Computed values

Calculations on Ru(chd)(CO)3 adsorbed on Ru(10-15) (chd: 1,3-cyclohexadiene) with RPBE//rev-vdW-DF2 (remark: the same calculation in rev-vdW-DF2 missed its lab check; some starts fell apart, so it may be short-lived) yield an adsorption energy ΔE_ads (exothermic negative) of -1.91 eV and a formation energy w.r.t. Ru(s) + CH4(g) + H2O(g) + H2(g) of 11.08 eV.
Calculations on SiH(CH3)3 on the (110) surface of molybdenum precovered with 5.3 iodine atoms per nm² (simulation cell of 1.12 nm² in the surface plane) with optB88-vdW//rev-vdW-DF2 (remark: the same calculation in rev-vdW-DF2 missed its lab check on clean surfaces) yield an adsorption energy ΔE_ads (exothermic negative) of -0.44 eV.
Calculations on N2O* on hfac-precovered Rh(111) (1.3 hfac/nm²) (1.57 nm² cell, hfac: hexafluoroacetylacetonate) with rev-vdW-DF2 (remark: this method missed its lab check on clean surfaces) yield an adsorption energy ΔE_ads (exothermic negative) of -0.49 eV.